Calculated properties

| compound | space group | case | method | calculated electronic band gap [eV] |
|---|---|---|---|---|
| Ti3Ag3Co2 | R-3m | - | DFT (r2SCAN) | 0.0 |
| K2TeBrCl5 | I4mm | uniaxial strain ∥ [100]: +2.4% | hybrid DFT (HSE06) | 3.1 |